## 1T-Se2Ti in P-3m1, No. 164, under biaxial strain of +0.8% in the (0001) plane
LDA results
lowest optical phonon at the zone centre (negative if imaginary): 142.6 cm⁻¹

## AgAlSSe in Cc, No. 9
PET-OMat-S (machine-learned potential) results
lowest optical phonon at the zone centre (negative if imaginary): 33.34 cm⁻¹

## ordered PbTe0.25Se0.75 in Pm-3m, No. 221
PET-MAD-S 1.6 (machine-learned potential) results
lowest optical phonon at the zone centre (negative if imaginary): -35.07 cm⁻¹

## CsCl-type AgLi, uniaxial [110] strain of +2%, laterally clamped
vdW-DF-C09 results
lowest optical phonon at the zone centre (negative if imaginary): 340.4 cm⁻¹